crystal; symmetry; system; theory; result
Ag2Al2Te3S; No. 5; -; HSE06+D3; magnetic moment 0.00 μB/atom
CaIn2O4; No. 227; -; the study of doping limits (r2SCAN, against HSE06's band edges); "n-type Fermi-level limit below EC -0.35 eV; lowest Fermi level attainable by p-type doping, referenced to the VBM 1.99 eV"
La8YSc7O24; P-1; (1-10) surface; r²SCAN; surface formation energy 1.23 J/m²
CrB-type YSi; Cmcm; ion: Si, by: vacancy, directions: 1; a learned potential (on structures that it relaxed and DFT didn't); Si vacancy migration barrier along the lowest-energy path (machine-learning potential) 0.85 eV
La3NS3; No. 62; -; r2SCAN+D4; bulk modulus B 58 GPa
Pt3In2; No. 194; (0001) facet, sites: 2; the study of adsorption in the RPA (on RPBE's orbitals and structures); RPA energy of atop CO relative to its most stable non-atop site -0.11 eV
Ta2NbB2; No. 127; (210) facet; r²SCAN; surface formation energy 3.45 J/m²
Nd2GaTe; No. 166; (10-14) facet; r²SCAN; surface formation energy 0.69 J/m²